Computed values

According to RPBE on r2SCAN+rVV10 geometries, a shorted metal-ferroelectric-metal structure of Pca2_1 HfO2(001) with Ti-terminated TiN(111) as top and bottom electrodes (8 cation planes thick, rock-salt TiN strained to fit the film, abrupt single-domain model, polarization counted from cubic fluorite, with 1 O removed for each outermost cation at its top interface, polarized toward the top interface) (remark: not checked against measurements; an energy is sensitive to spin; includes any change in the interface's reconstruction) has an uncorrected oxygen removal energy at the stoichiometric interface with respect to O2 at 0 K of 4.78 eV per O removed.
According to r2SCAN on HSE06 geometries, the (Si_Hf + Zr_Hf) complex in HfO2 (#29) (charge -1, spin 1/2, about C1 symmetry, nucleus: O with 1 Zr at 2.08 Å and 2 Hf at 2.08 to 2.19 Å, 2.56 Å from the atom with the most spin) (remark: the electron may be partly the host's own) has an eQV_zz/h at the ¹⁷O nucleus of 1.36 MHz and a Voronoi spin population of the atom of 0.032 electrons.
According to RPBE on r2SCAN+rVV10 geometries, a shorted capacitor of tetragonal (P4mm) PbTiO3 (001) between Fe(001) electrodes (17 cation planes thick, ending in TiO2, bcc Fe strained to fit the film, abrupt single-domain model) (remark: not checked against measurements; carriers spilled into the film in r2SCAN+rVV10, so barriers and fields reflect a pinned band edge, not the interface) has an electric field in the film perpendicular to the interfaces (positive in the polarisation direction) of -1.4 MV/cm.
According to HSE06 on r2SCAN geometries, an O atom (neighbours Zn at 1.92 Å (which has 4 O), In at 2.05 Å (5 O), In at 2.07 Å (6 O); 3.07 Å from the defect) at interstitial H (charge -1; as H on metal; nearest metals In at 1.8 Å, In at 2.0 Å, Zn at 2.9 Å, Zn at 3.1 Å and In at 3.4 Å) in amorphous In-Zn oxide (In:Zn = 2:1) (remark: such values missed their lab check; a learned potential made the glass; usually not the lowest form at this charge) has a C_Q (e²qQ/h) of ¹⁷O of 5.11 MHz and an electric field gradient asymmetry parameter of 0.61.
At the harmonic transition-state theory on rev-vdW-DF2 level, the reaction Ni(CH2CHCH2)(Cp)* → Ni(CH2CCH2)(Cp)* + H* on Si-terminated NiSi2(111) precovered with 5.2 CH2CHCH2 per nm² (1.15 nm² cell) (remark: this method missed its lab check on clean surfaces' barriers; the layer has a lower arrangement that the search missed; the surface itself rearranges; counts from the reactant's rearranged layer; the top may be too high, as its layer is in a higher form than the reactant's; the search may have missed a lower arrangement of the layer; may be too fast, as any rise to the separated fragments isn't counted) shows a log10 of the reactive sticking probability at 300 °C, assuming no blocking by the layer of -21.4.
According to r2SCAN, titanium impurity at the CSL Σ3 (112)[1-10] symmetric tilt boundary in face-centred cubic rhodium (one solute atom per 0.71 nm²) (remark: this method missed its lab check) has an impurity segregation energy from substitutional solution in bulk rhodium, energetically most favourable site (negative if bound) of -0.10 eV.
At the PBEsol on r2SCAN geometries level, the Bi_B defect in TaB2 (#191) (remark: not checked against measurements) shows a defect formation energy of dissolved Bi, chemical potentials fixed by bulk Bi and bulk B of 13.11 eV.
According to r2SCAN on HSE06 geometries, the (Zr_Si + Cu_i) complex in low quartz (SiO2) (charge 0, spin 1/2, about C1 symmetry, nucleus: O with 1 Si at 1.59 Å and 1 Zr at 1.94 Å, 4.05 Å from the atom with the most spin) (remark: this charge is never the stable one) has an eQV_zz/h at the ¹⁷O nucleus of -2.48 MHz and a Voronoi spin population of the atom of 0.008 electrons.
According to HSE06-D3(BJ)//r2SCAN+rVV10, the reaction Ga(dmae)2* + Hdmae(g) → Ga(dmae)3* + H* (on O) (dmae = 2-dimethylaminoethoxide) at a top Ga atom (originally bonded to 3 O) on clean β-Ga2O3(010) surface (1.37 nm² cell) (remark: not checked against measurements; a state may be metastable; crowded by its periodic images; the surface is metastable, as it has a lower form) has a reaction energy ΔE for taking up the ligand of -1.23 eV.
According to r2SCAN, the Si_i defect in Si-I (net spin 0 μB at charge +2 and 1 μB at charge +1) (remark: one charge is never the lowest (negative U); from an extrapolated curve; such values missed their lab check) has a relaxation energy in charge state +1, from the equilibrium geometry of charge state +2 of 0.23 eV and a Huang–Rhys factor on the q = +1 potential energy surface, starting from the q = +2 structure of 13.
At the r2SCAN ΔSCF level, Hf on Zr's site next to interstitial H in monoclinic ZrO2 (P21/c) (charge +1, atom: Zr with 7 O at 2.04 to 2.25 Å, 2.7 Å from the defect) (remark: such values missed their lab check, which had only other elements) shows a Zr 3d binding energy shift with respect to the pristine bulk of 0.36 eV, an initial-state contribution to the Zr 3d core-level shift relative to the perfect crystal of 0.35 eV and a final-state relaxation contribution to the Zr 3d BE shift from the perfect-lattice value of 0.01 eV.
According to harmonic transition-state theory on RPBE//rev-vdW-DF2, the reaction CH3OH* → CH3* + OH* on Ru(10-15) precovered with 2.4 Me-amd per nm² (1.69 nm² cell, Me-amd: N,N'-dimethylacetamidinate) (remark: the reactant is unbound in this method, so this means little) has a log₁₀ of the forward rate constant k_f (s⁻¹) at 200 °C of 0.4, a log₁₀ of the forward rate constant k_f (s⁻¹) at 300 °C of 2.7 and a log₁₀ of the forward rate constant k_f (s⁻¹) at 400 °C of 4.3.
According to PBEsol, interstitial B at the tetragonal WSi2(110)/Si-terminated 3C-SiC(111) coincidence interface (one solute atom per 0.71 nm², matched at 4:9 surface cells, rotated by 0.2°, SiC strained by -1.7% and -2.5%) (remark: not checked against measurements; an idealized interface, with no sites tried inside the SiC) has an E_seg at the most stable site, relative to a bulk WSi2 interstitial site (negative = bound) of -2.11 eV.
At the ωB97X-D3(BJ) level, the pre-reaction complex for the gas-phase abstraction reaction RhCl3 + GeH3 → RhCl2 + GeH3Cl (doublet) (remark: a ground state's spin is unsure) shows an entropy relative to the separated reactants at 298 K and 1 bar of -150.7 J/(mol K).
At the ωB97M-V/SMD//B3LYP-D4 level, Ge-Ge bond cleavage by F⁻ in the germanium cluster model GeH2(GeH3)-GeH3 in water (no further explicit waters, etchant at 1 mol/L, direct path with no adduct) (remark: this method missed its lab check; no saddle was found, so a constrained structure stands in for it; with so few waters the separated reactants lie too high, so the etchant seems too reactive) shows an electronic energy of the transition state relative to the separated reactants (Ge-F forms and Ge-Ge breaks) of 45.2 kJ/mol.
According to r2SCAN, the Sb_Ga defect in CuAu-type In0.5Ga0.5As (net spin 0 μB at charge +2 and 1 μB at charge +1) (remark: such energies were too low in their lab check) has an E_abs for electron photoemission to the conduction band from q = +1 (vertical) of 0.23 eV and a vertical luminescence energy for valence-band hole capture, initial defect charge +1 of 0.07 eV.
According to optB88-vdW//rev-vdW-DF2, CCHCHCHO adsorbed on Pt(111) (remark: the same calculation in rev-vdW-DF2 missed its lab check) has a formation energy relative to CH4(g), H2O(g) and H2(g) of 4.77 eV.
According to HSE06 ΔSCF on r2SCAN geometries, the (S_P + v_Ga) complex in zinc-blende GaP (#216) (charge -2, atom: Ga with 1 S at 2.35 Å and 3 P at 2.36 Å, 2.3 Å from the defect) (remark: such values missed their lab check, which had only other elements; one k-point can split like atoms by about 0.3 eV) has a Ga 2p binding energy shift with respect to the pristine bulk of -0.21 eV.
According to r2SCAN, Cu substituting for Ni at the Si-terminated NiSi2(111)/Ti-terminated TiN(111) coincidence interface (one solute atom per 0.88 nm², matched at 7:12 surface cells, rotated by 10.9°, TiN strained by -2.8% and -2.8%) (remark: not checked against measurements; an idealized interface, with no sites tried inside the TiN; the conductor would break within itself first) has a free-surface segregation energy (substitutional, bulk NiSi2 reference, solute on the NiSi2 fracture face, negative = binding) of -0.45 eV.
According to r2SCAN molecular dynamics, the recoil ejection of Mo from the surface of initially clean Mo(100) with 2.5 S atoms added per nm² (kick along the outward normal to the Mo atom, which has 9 Mo-Mo and 1 Mo-S bonds to the surface and lies 0.98 Å below the highest atom, 0.79 nm² cell at 0 K, one trajectory after a recoil of 7.046 eV) has a magnetization integrated over the atomic spheres of the Mo at 162.98 fs of 4.51 μB, a magnetization integrated over the atomic spheres of the Mo at 209.69 fs of 4.54 μB and a magnetization integrated over the atomic spheres of the Mo at 260.65 fs of 4.56 μB.
According to TASK, an N vacancy near the SiO2/GaN interface, polar faces of GaN (0.7 Å into the GaN from interface 2, the N face, (000-1), of GaN against SiO2, at a site bonded to 3 Ga + 1 Si) (remark: one site in one model; one charge is only metastable; the defect moves or rebonds away from this site; the same calculation in HSE06 missed its lab check) has a (+2/+1) charge transition level above the VBM of GaN of -0.02 eV, a (+1/0) charge transition level above the VBM of GaN of 4.03 eV and a (+1/-1) charge transition level above the VBM of GaN of 3.25 eV.
According to LAK on r2SCAN geometries, an O atom (bonded to 4 In; 3.11 Å from the defect) at an O vacancy with one H 2.8 Å away (charge -1; as H on metal; the missing O was bonded to 2 In, 1 Ga and 1 Zn; the metals nearest to the vacant site are In at 1.5 Å, In at 2.1 Å, Zn at 2.2 Å, Ga at 2.2 Å and Ga at 3.4 Å) in amorphous oxide with a metal composition of In:Ga:Zn = 3:1:2 (remark: such values missed their lab check; a learned potential made the glass; metals trap two of the electrons, and in HSE06 such forms are almost never as stable as charge +1) has a C_Q (e²qQ/h) of ¹⁷O of 1.78 MHz.
At the rev-vdW-DF2 with HSE06 band edges level, interstitial Ta in Bi3SbTe6 (R-3m) (an ordered alloy, with the pure elements as reservoirs) (remark: a lower state may be missing; not checked against measurements) shows an E_form (E_F at midgap) of 1.73 eV and a favoured charge state with the Fermi energy at the middle of the band gap of 3 e.
At the r2SCAN level, heavily sulfur-doped GaSb (F-43m, 1.1×10²¹ dopant atoms/cm³ on 6.25% of the antimony sites) (periodic array of neutral dopants, at the undoped r2SCAN+rVV10 lattice, no spin-orbit coupling) (remark: not checked against measurements; the Fermi level is uncertain; the sampled k-points may miss some valleys) shows a Fermi level position with respect to the conduction band edge (E_F − E_c) of 0.836 eV.
At the r2SCAN-D4/SMD//B3LYP-D4 level, the aqueous cleavage of the Si-N bond of Si(NH2)2-NH in the ring Si(NH2)2NH(SiH2NH)3 (a cluster model of silicon nitride) by OH⁻ (3 further explicit waters, etchant at 1 mol/L, associative path) (remark: this method missed its lab check) shows a relative Gibbs energy of the pre-reactive complex (25 °C, separated reactants as zero) of 23.7 kJ mol⁻¹, a ΔG of TS1 for Si-O bond formation at 25 °C with respect to the separate reactants of 58.8 kJ mol⁻¹, a Gibbs energy of the addition intermediate at 25 °C measured from the isolated reactants of 26.9 kJ mol⁻¹, a ΔG(separated reactants → TS2) for Si–N bond cleavage with transfer of hydrogen at 25 °C of 62.7 kJ mol⁻¹ and a G(product complex) − G(separated reactants) at 25 °C of -30.6 kJ mol⁻¹.
At the rev-vdW-DF2 level, an ordered monolayer of the sulfonic acid C6H6O3S (R-SO3H → RSO3* + H*, R = phenyl, H* on a surface anion) on bare tetragonal SrTiO3(001), SrO-ended (3.3 molecules per nm², 1 per cell) shows an average number of bonds formed with the substrate of 5 per molecule and a mean bond length between adsorbate O and surface Sr of 2.82 Å.
According to ωB97M-V//ωB97X-D3(BJ), the gas-phase dissociative electron attachment e⁻ + WO2(OtBu)2 → WO(OtBu)2⁻ + O (remark: not checked against measurements) has a 0 K thermochemical threshold energy of 6.33 eV.
At the r2SCAN level, an O atom (bonded to 3 In and 1 Ga; 3.51 Å from the defect) at interstitial H (charge -1; as H on metal; nearest metals Ga at 1.6 Å, In at 2.3 Å, In at 2.9 Å, In at 3.5 Å and In at 3.6 Å) in amorphous InGaO_x (In/Ga = 2/1) (remark: such values missed their lab check; a learned potential made the glass; usually not the lowest form at this charge; includes a lasting rearrangement of the glass; the sign means little, as η is near 1) shows a C_Q (e²qQ/h) of ¹⁷O of -2.63 MHz and an electric field gradient asymmetry parameter of 0.91.
According to ωB97X-D3(BJ), gaseous NbCl4(OtBu)⁻ (doublet, anion of: (tert-butoxo)tetrachloroniobium) has a maximum Hirshfeld spin population on a single Cl atom of 0.05 and a Hirshfeld α − β electron population of the tBuO ligand of 0.00.
At the LAK on r2SCAN geometries level, an In atom (bonded to 6 O; 3.59 Å from the defect) at interstitial H (charge -1; as a hydroxyl; nearest metals Ga at 2.5 Å, Zn at 2.7 Å, In at 2.7 Å, Ga at 3.0 Å and In at 3.0 Å) in amorphous oxide with a metal composition of In:Ga:Zn = 1:4:1 (remark: such values missed their lab check, which had only other elements; a learned potential made the glass; it may ionize in a larger cell; metals trap two of the electrons, and in HSE06 such forms are almost never as stable as charge +1; includes a lasting rearrangement of the glass) shows a ¹¹⁵In quadrupole coupling C_Q (eQV_zz/h) of 262 MHz.
At the r2SCAN level, an O atom (bonded to 1 Ga and 2 Zn; 3.20 Å from the defect) at interstitial H (charge -1; as H on metal; nearest metals Zn at 1.6 Å, Zn at 1.9 Å, Ga at 2.5 Å, Zn at 2.6 Å and Ga at 3.0 Å) in amorphous oxide with a metal composition of In:Ga:Zn = 1:1:2 (remark: not checked against measurements; a learned potential made the glass; usually not the lowest form at this charge; without the cell's charged background, about 0.2 eV higher per unit of positive charge; with the core hole its sign may differ) shows an initial-state ΔBE(O 1s) vs. the O mean in the defect-free film of -0.27 eV and an initial-state ΔBE(O 1s) vs. the same atom without the defect of 0.10 eV.
According to r2SCAN+rVV10, CF4 adsorbed on GaN(0001) with OH on 3/4 of the top Ga atoms and H2O on the remaining 1/4 (coverage 0.95 per nm², intact) (remark: the slab has an unscreened polarization field; the surface is metastable, as it has a lower form) has a slab deformation energy of 0.00 eV, an adsorbate distortion energy of 0.00 eV, an interaction energy of adsorbate and substrate frozen in their adsorbed geometries of -0.23 eV, an adsorption energy contribution from nonlocal vdW correlation of -0.14 eV, a ΔE_ZPE on adsorption of 0.01 eV and a largest harmonic wavenumber of the adsorbed species of 1238 cm^-1.